{"compound": "Ni3Sn-type Ti₃In", "system": "(101̄0) facet, t_film = 15.2 Å", "method": "LDA", "density of states within about 0.2 eV of the Fermi energy [states/eV per atom]": 1.305}
{"compound": "PdNi₂B", "space_group": "Cmcm", "method": "r2SCAN-L", "density of states within about 0.2 eV of the Fermi energy [states/eV per atom]": 0.619}
{"compound": "Hf₃P", "space_group": "Cmcm", "system": "(010) facet, t_film = 15.4 Å", "method": "SOGGA", "density of states within about 0.2 eV of the Fermi energy [states/eV per atom]": 0.909}
{"compound": "Pt2NiSi4", "space_group": "R-3m", "system": "(11-20) surface, 5.7 Å film", "method": "PBEsol", "density of states within about 0.2 eV of the Fermi energy [states/eV per atom]": 0.410}
{"compound": "Y₃Sb₂Te", "system": "(101̄0) slab, ~11 Å slab cut parallel to the {211} planes of the cubic parent structure", "method": "vdW-DF-cx", "density of states within about 0.2 eV of the Fermi energy [states/eV per atom]": 0.691}
{"compound": "Ta₂Pd", "space_group": "Fmmm", "system": "(110) facet, t_film = 13.8 Å", "method": "rev-vdW-DF2", "density of states within about 0.2 eV of the Fermi energy [states/eV per atom]": 0.829}
{"compound": "Zr₄PtCu", "space_group": "I422", "method": "PBEsol", "density of states within about 0.2 eV of the Fermi energy [states/eV per atom]": 1.070, "Voigt–Reuss–Hill shear modulus [GPa]": 31.00, "E_VRH [GPa]": 86.43, "elastic stiffness constant C11 [GPa]": 189.7, "elastic stiffness constant C12 [GPa]": 124.8, "elastic stiffness constant C13 [GPa]": 101.4}
{"compound": "Cr₂Hf₂C₃", "space_group": "C2/m", "system": "(001) facet, t_film = 14.5 Å", "method": "PBEsol", "density of states within about 0.2 eV of the Fermi energy [states/eV per atom]": 0.577, "degree of spin polarisation around EF [%]": -5.62, "maximum atom-resolved spin moment [Bohr magnetons]": 1.206}
{"compound": "MnPt₂Al", "space_group": "P4/mmm", "system": "(110) facet, t_film = 4.0 Å", "method": "LDA", "remark": "not the ground state", "density of states within about 0.2 eV of the Fermi energy [states/eV per atom]": 0.530, "maximum atom-resolved spin moment [Bohr magnetons]": 4.065}
{"compound": "Ti₂VSi₂", "space_group": "P4/mbm", "method": "PBEsol", "density of states within about 0.2 eV of the Fermi energy [states/eV per atom]": 0.548}
{"compound": "HfNi₂Te₃", "space_group": "C2/m", "system": "(110) facet, t_film = 11.2 Å", "method": "r2SCAN+rVV10", "density of states within about 0.2 eV of the Fermi energy [states/eV per atom]": 0.549}
{"compound": "Y₃CoTe", "space_group": "P2₁/m", "system": "(010) facet, t_film = 9.7 Å", "method": "OFR2", "density of states within about 0.2 eV of the Fermi energy [states/eV per atom]": 0.918}
{"compound": "Rh5Ni", "space_group": "P4/mmm", "system": "(110) surface, 7.5 Å film", "method": "PBEsol", "density of states within about 0.2 eV of the Fermi energy [states/eV per atom]": 2.041}
{"compound": "Mg₅Zn₄", "space_group": "I4/mmm", "method": "LDA", "density of states within about 0.2 eV of the Fermi energy [states/eV per atom]": 0.360}
{"compound": "Sr2PtAl", "space_group": "R3m", "system": "(11-20) surface, 8.7 Å film", "method": "HSE06", "remark": "doubtful", "density of states within about 0.2 eV of the Fermi energy [states/eV per atom]": 0.647}
{"compound": "FePt2Au", "space_group": "R-3m", "system": "(11-20) surface, 5.5 Å film", "method": "HSE12s", "density of states within about 0.2 eV of the Fermi energy [states/eV per atom]": 0.263, "degree of spin polarisation around EF [%]": -26.05, "maximum atom-resolved spin moment [Bohr magnetons]": 3.583}